Computed values

DFT-PBEsol run on Ni4Ti3Ge2Si2 [Immm], -2% equibiaxial strain in (001) finished: DOS within ~0.4 eV of EF = 0.559 states/eV per atom, strain energy = 13.99 meV atom⁻¹, mean in-plane stress (negative in compression) = -8.091 GPa
DFT (r2SCAN) run on Ga3FeLa [I4mm] finished: mass density = 6.884 g/cm^3, mean nearest-neighbour distance = 2.616 Å, lattice parameter a = 4.234 Å, length of lattice vector c = 10.87 Å, average of the 5 shortest interatomic distances from the Fe site = 2.493 Å
GW (G0W0 from HSE06) run on tetragonal GaAgS2 finished: calculated minimum vertical band gap = 2.569 eV; vs measured: band gap 2.73 eV
MACE-MPA-0 (machine-learned potential) run on Ga4Ni2LuEr [Amm2] (remark: without LO-TO splitting) finished: highest Γ-point phonon frequency = 205 1/cm
DFT (r2SCAN) run on MgLi2C2O6 [R-3] finished: volume per atom = 9.0 Å³/atom
optB86b-vdW+SOC run on MnBPb [P21/m], udud magnetic order finished: calculated band gap = 0.00 eV
hybrid DFT (HSE06) run on YTiGe [P4/nmm] finished: bulk modulus B0 = 94 GPa
DFT-PBEsol run on IrPtNi2Al4 [I4mm], +1.5% uniaxial strain along [110] finished: volume per atom = 13.0 Å³/atom